Zn5S2Se2Te (space group Imm2) by r²SCAN → a-axis length 4.004 Å, lattice constant b 4.004 Å, c 28.07 Å, density 4.993 g cm⁻³, average distance from each atom to its closest neighbor 2.417 Å